Calculated properties

According to RPBE + transition-state theory with a kT/h prefactor, an ordinary C–C bond in the vicinity of the interface of SiO2 with the polar surfaces of 4H-SiC (model 4) (1.1 Å into the 4H-SiC from interface 1, the Si face, (0001), of 4H-SiC against SiO2, total charge 0, reaction: C-C + H2S → C-SH + H-C) (remark: one path at one site in one model; an end point may not be fully relaxed; more than one step, with one saddle converged; not checked against measurements) has a base-10 logarithm of the zero-point-corrected forward rate in s⁻¹ at 125 °C of -23.2 and a base-10 logarithm of the zero-point-corrected forward rate in s⁻¹ at 400 °C of -8.2.